- clean TiN(100) versus amorphous SiO2 with a surface OH density of 4.1 per nm², initial uptake of RuO4 after the inhibitor trimethoxy(phenyl)silane (100 Pa; a layer with a one-molecule gap in each cell wherever it stays), gas-phase precursor at a pressure of 10 Pa: transition-state theory on optB88-vdW//r2SCAN+rVV10 (no better than guessing on published processes) (remark: r2SCAN+rVV10 missed its lab check on sticking probabilities; first steps on ideal surfaces, not a film's selectivity; one patch of a glass that a learned potential made; the slab has a lower form; this approach missed its lab check on selectivity; uptake on TiN(100) may be too high) log10 of the uptake rate on TiN(100) over that on SiO2 (250 °C) 7.8, log10 of the uptake rate on TiN(100) over that on SiO2 (350 °C) 7.1